Calculated properties

Within rev-vdW-DF2, the band of the bend of SiH bonded to two Cl and Si (the higher in wavenumber of 2 such; one mode per cell) at the reacting site after the step SiH2Cl2(g) → SiHCl2* + H* (at two bonded surface atoms (bare Si and bare Si)) on otherwise H-terminated Si(110) (in-plane cell area of 1.3 nm²) (remark: not checked against measurements; the product may have lower forms) is found to have an IR intensity per cell with the field normal to the surface of 0.0 km/mol.
intergranular aluminum vacancy transport in CsCl-type RhAl along the Σ3 (111)[1-10] symmetrical tilt boundary was studied in RPBE (remark: not checked against measurements), where its defect segregation energy, E_seg, from the RhAl bulk to the boundary (negative for attraction) equals -0.69 eV.
A Li_Ga center in monoclinic gallium(III) oxide (q = -2 defects at 1x10^20 cm^-3 on fourfold (tetrahedral) Ga sites, ignoring scattering from mobile carriers) was studied in HSE06 (partly with r²SCAN force constants) + T-matrix and Boltzmann transport (remark: the same calculation in r2SCAN missed its lab check on dopants that give free carriers; the defect's scattering is probably a little low; the change in the bonds probably reaches beyond the atoms calculated; the longest shear waves are probably too slow), where its average inverse relaxation time for phonon-defect scattering at 1 THz (force-constant change ΔK only) equals 0.36 ns⁻¹.
Within r²SCAN+rVV10, wurtzite GaN with Mg on 6.25% of the cation sites and Mo on 2.08% of the cation sites (stress-free, one quasi-random Ga44Mg3MoN48 cell, single domain) (remark: this method missed its lab check) is found to have a d33 piezoelectric coefficient of 3.2 pm/V, a d31 piezoelectric coefficient of -1.6 pm/V, a d15 piezoelectric coefficient of -3.2 pm/V and a film piezoelectric modulus d33,f under substrate clamping, along c of 2.37 pm/V.
Within PBEsol, the band of the bend of OH bonded to two Hf (the 3rd highest in wavenumber of 4 such; one mode per cell) at the reacting site after the step O-H* + SiMe3(NMe2) → O-SiMe3* + HNMe2 on hydroxylated monoclinic HfO2(-111), with 2.3 terminal OH and 2.3 bridging OH per nm² (1.3 nm² cell) (remark: such values missed their lab check in r2SCAN+rVV10; the product may have lower forms) is found to have a vibrational frequency in the harmonic approximation of 790 1/cm.
The reaction Zn(NMe2)* + F* → Zn vacancy + ZnF(NMe2)(g) at a top Zn atom (originally bonded to 4 F and 1 O) on fluorinated wurtzite ZnO(10-10), with 11.9 F per nm² (1.34 nm² cell) was studied in r²SCAN+rVV10 (remark: not checked against measurements; the surface is metastable, as it has a lower form), where its desorption energy of the etching product equals 3.39 eV.
Within rev-vdW-DF2, the reaction NH* → H* + N* on Si-terminated TiSi(210) (axes b < c < a) (remark: this method missed its lab check) is found to have an activation barrier relative to the adsorbed reactant of 1.50 eV.
Within rev-vdW-DF2, cobalt at the coincidence interface joining Cu(111) to a graphene bilayer (solute coverage of one atom per 0.66 nm², surface unit cells matched 12:13, relative rotation 16.1°, -1.5% and -1.5% strain on graphene) (remark: not checked against measurements; an idealized interface, with no sites tried inside the graphene) is found to have a segregation energy at the preferred site with respect to the substitutional position in bulk Cu (negative = exothermic) of 0.05 eV.
Within r²SCAN+rVV10, t-phase ZrO2 (space group P42/nmc) with 12.5 cation% Si (unstressed, disorder represented by a single Zr28Si4O64 quasirandom cell) (remark: the tetragonal cell is distorted, and is tetragonal only on average) is found to have a mass per unit volume of 5.740 g cm⁻³ and an effective frequency of the polar phonons of 282 1/cm.
Within r²SCAN, an In atom (bonded to 6 O; 2.55 Å from the defect) at an O vacancy (charge +2; the missing O was bonded to 3 In and 1 Zn; nearest metals In at 1.8 Å, Zn at 2.2 Å, In at 2.4 Å, In at 2.6 Å and Zn at 3.3 Å) in a-InGaZnO4 model prepared by cooling at 270 K/ps (remark: not checked against measurements; a learned potential made the glass; includes a lasting rearrangement of the glass; without the cell's charged background, about 0.2 eV higher per unit of positive charge; with the core hole its sign may differ) is found to have an initial-state In 1s core-level binding energy shift relative to the In average in the defect-free film of 0.24 eV and a defect-induced initial-state shift in the In 1s binding energy of the same atom of 0.53 eV.
The reaction O-H* + Hf(NMe2)4 → O-Hf(NMe2)3* + HNMe2 (Hf(NMe2)4 = tetrakis(dimethylamido)hafnium) at a full inhibitor layer of 2,2,6,6-tetramethyl-3,5-heptanedione (enol) (bound by Hthd + OH* → C11H19O2* + H2O; 1.4 per nm²) on amorphous SiO2 with 4.1 OH per nm² (1.45 nm² cell) was studied in rev-vdW-DF2//r²SCAN+rVV10 (remark: not checked against measurements; one patch of a glass that a learned potential made; the reference layer relaxed to a lower form; the slab has a lower form), where its reaction energy from the separated reactants to the adsorbed products equals -0.28 eV and its reaction energy including product desorption, relative to the separated reactants equals -0.39 eV.
Within rev-vdW-DF2, MoF5 adsorbed on Mo(110) with an B precoverage of 23.2 nm⁻² (in-plane cell area 1.12 nm²) (remark: this method missed its lab check on clean surfaces; a ligand has nearly left the adsorbed molecule) is found to have an energy of adsorption (negative = exothermic) of -2.19 eV.
Within ωB97X-D3(BJ), gaseous BMe(NEt2)⁺ (singlet, cation of: (diethylamido)(methyl)boron) is found to have an energy of zero-point vibrations of 4.921 eV.
Within RPBE on r²SCAN+rVV10 geometries, individual Cu atom on a free-standing 1H-MoTe2 membrane with a single-atom Mo vacancy (remark: the same calculation in r2SCAN+rVV10 missed its lab check) is found to have an E_sheet + E_free atom − E_sheet+atom at the most stable site of 3.45 eV and an energy relative to an adatom on the pristine sheet at its deepest site of -2.69 eV.
Within HSE06 (relaxed in HSE06), interstitial H in amorphous In-Ga-Zn oxide (In:Ga:Zn = 10:1:1) (177-atom sample no. 2, Fermi level at the conduction band minimum, against ½H2) (remark: a learned potential made the glass; not checked against measurements) is found to have a formation energy of the most favorable site in the +1 charge state of -1.74 eV and a formation energy at the most stable site in charge state -1 (hydride only at charge -1) of 0.73 eV.
the gas-phase reaction InMe2(dmp) + HF → InMe2F + NMe2Pr (dmp: 3-dimethylaminopropyl) was studied in ωB97M(2)//PBE0-D3(BJ) (remark: not checked against measurements; the barrier from the reactants' complex may be much higher), where its single-step enthalpy of the transition state relative to separated reactants at 298 K equals 26.1 kJ/mol.